Calculations on the electron-attachment-induced fragmentation of vapor-phase WHF3 into WHF2⁻ and neutral F with CCSD(T)//ωB97X-D3(BJ) (remark: not checked against measurements; a ground state's spin is unsure) yield a thermochemical threshold E_th(0 K) of 4.30 eV.
With PBE0-D3(BJ)//ωB97X-D3(BJ), we obtain for the gas-phase dissociative electron attachment e⁻ + SeHF → SeF + H⁻ (remark: not checked against measurements) a thermochemical threshold E_th(0 K) of 2.40 eV.
With CCSD(T)//ωB97X-D3(BJ), we obtain for the gas-phase dissociative ionization e⁻ + SeCl(NHMe) → SeCl + NHMe⁺ (rearranged) + 2 e⁻ (remark: not checked against measurements) a thermochemical threshold E_th(0 K) of 8.48 eV.
With B2GP-PLYP-D3(BJ)//ωB97X-D3(BJ), we obtain for the gas-phase ion-pair formation e⁻ + AuMe(N2) → AuMe⁻ + N2⁺ + e⁻ (remark: not checked against measurements) a thermochemical threshold E_th(0 K) of 15.65 eV.
With PBE0-D3(BJ)//ωB97X-D3(BJ), we obtain for the ionizing electron collision with gas-phase (CF3)2C=CH2 that yields the CF3C(CF2)CH2 cation, a neutral F atom and 2 free electrons (parent molecule: hexafluoroisobutene) a thermochemical threshold E_th(0 K) of 12.83 eV.
With ωB97M-V//ωB97X-D3(BJ), we obtain for the gas-phase ion-pair formation e⁻ + ZrMe → Zr⁺ + CH3⁻ + e⁻ (remark: not checked against measurements; a ground state's spin is unsure; an atom's spin-orbit lowering may be too small) a thermochemical threshold E_th(0 K) of 9.11 eV.
With CCSD(T)//ωB97X-D3(BJ), we obtain for the gas-phase dissociative electron attachment e⁻ + SnH2(vinyl) → SnH(vinyl) + H⁻ (remark: not checked against measurements) a thermochemical threshold E_th(0 K) of 1.18 eV.
With r2SCAN-D4//ωB97X-D3(BJ), we obtain for dissociative electron attachment to gas-phase NbOCl2 yielding O⁻ and NbCl2 (remark: not checked against measurements) a thermochemical threshold E_th(0 K) of 5.96 eV.
With ωB97M-V//ωB97X-D3(BJ), we obtain for the electron-induced loss of a singly charged oxygen cation from gas-phase SeOF2 leaving neutral SeF2 and 2 free electrons (remark: not checked against measurements) a thermochemical threshold E_th(0 K) of 18.19 eV.
With CCSD(T)//ωB97X-D3(BJ), we obtain for the gas-phase dissociative electron attachment e⁻ + InMe2(OH2) → InMe(OH2) + CH3⁻ (remark: not checked against measurements) a thermochemical threshold E_th(0 K) of 1.04 eV.
With PBE0-D3(BJ)//ωB97X-D3(BJ), we obtain for the gas-phase dissociative electron attachment e⁻ + BCl2(OSiMe3) → BCl(OSiMe3)⁻ (as loosely held pieces) + Cl (remark: not checked against measurements) a thermochemical threshold E_th(0 K) of 4.13 eV.
Calculations on the gas-phase dissociative electron attachment e⁻ + SiCl2(NMe2) → SiCl(NMe2) + Cl⁻ with r2SCAN-D4//ωB97X-D3(BJ) (remark: not checked against measurements) yield a thermochemical threshold E_th(0 K) of -0.62 eV.